First-principles data

* tetragonal Cr₂Fe₂C (No. 123), -1% uniaxial strain along [001]: LAK (remark: doubtful: the average over energy may be far from the value at the Fermi level itself, and can even change the other way) density of states within about 0.2 eV of the Fermi level 0.789 states/eV per atom
* trigonal TaNbCN (No. 156), +2.4% biaxial strain in the (0001) plane: optB88-vdW density of states within about 0.2 eV of the Fermi level 0.649 states/eV per atom
* δ-titanium(III) nitride: WC density of states within about 0.2 eV of the Fermi level 0.405 states/eV per atom, mean Fermi velocity 7.295 10⁵ m/s
* cubic La₃Tl (No. 221), +1.5% biaxial strain in the (001) plane, other dimensions held: LDA+SOC density of states within about 0.2 eV of the Fermi level 1.399 states/eV per atom
* trigonal dipraseodymium trioxide (No. 164): WC density of states within about 0.2 eV of the Fermi level 1.891 states/eV per atom, spin polarisation near the Fermi level 100 %, largest spin moment on one atom 1.907 μB
* hexagonal LuNi₅ (No. 191): GGA-PBE density of states within about 0.2 eV of the Fermi level 1.092 states/eV per atom, spin polarisation near the Fermi level -12.10 %, largest spin moment on one atom 0.280 μB
* trigonal AuCu₂ (No. 164), -3% uniaxial strain along [0001]: MS2 density of states within about 0.2 eV of the Fermi level 0.287 states/eV per atom, mean Fermi velocity 10.55 10⁵ m/s, uniaxial stress, positive in tension -5.536 GPa
* tetragonal FeCuCdAl (No. 99), at 8 GPa: GGA-PBE density of states within about 0.2 eV of the Fermi level 0.595 states/eV per atom, mean Fermi velocity 3.323 10⁵ m/s, spin polarisation near the Fermi level -45.35 %, largest spin moment on one atom 2.188 μB
* tetragonal PbBe₂Ge₂ (No. 129): GGA-PBEsol (remark: doubtful: the k-mesh, or the interpolation on it, may be too coarse) density of states within about 0.2 eV of the Fermi level 0.225 states/eV per atom
* cubic Bi₂RuAlO₆ (No. 225): WC density of states within about 0.2 eV of the Fermi level 0.435 states/eV per atom, spin polarisation near the Fermi level -21.53 %
* AgCuCoSn (F-43m): LDA (VWN) density of states within about 0.2 eV of the Fermi level 0.740 states/eV per atom, mean Fermi velocity 4.544 10⁵ m/s, largest spin moment on one atom 0.000 μB
* rhombohedral Mn₂Pt₂SnSb (No. 160): PW91 density of states within about 0.2 eV of the Fermi level 0.408 states/eV per atom, spin polarisation near the Fermi level 24.50 %, largest spin moment on one atom 3.595 μB